Simulation summary

r2SCAN meta-GGA run on GeTaN3 [C2/m] finished: net magnetization = 0.0 μ_B/atom